Computed values

According to mBEEF, the potassium strontium antimonide KSrSb (P63/mmc) has a mean electron mass of 0.36 electron masses.

According to DFT-r2SCAN, AlIn3Ga2As2P4 (C2) has a mean electron mass of 0.10 electron masses.

According to rSCAN, Cs3LiMoWO8 (P3m1) has a mean electron mass of 2.66 electron masses.

At the DFT-PBEsol level, Cd5OS4 (I-4m2) shows a mean electron mass of 0.09 electron masses.

At the WC level, the calcium magnesium telluride CaMgTe2 (R-3m) shows a mean electron mass of 0.32 electron masses.

According to DFT (LDA), the hafnium tin platinum sulfide HfSn2PtS8 (C2/m) has a mean electron mass of 0.38 electron masses.

At the TASK level, PbHg3S4 (I-42m) shows a mean electron mass of 0.64 electron masses.

At the HISS level, Cs2K2Cd4AsP3 (Cm) shows a mean electron mass of 0.11 electron masses.

At the rVV10 level, Hf2Se4Br3Cl (P1) shows a mean electron mass of 1.21 electron masses.

At the DFT-r2SCAN level, AgGa3As2Te2 (P-4m2) (remark: doubtful: the gap is so narrow that the bands may be inverted) shows a mean electron mass of 0.04 electron masses.

At the DFT (LDA) level, the potassium tin hydride KSnH (Ama2) shows a mean electron mass of 0.40 electron masses.

According to DFT-PBEsol, CdIn4P4Se (R3m) has a mean electron mass of 0.04 electron masses.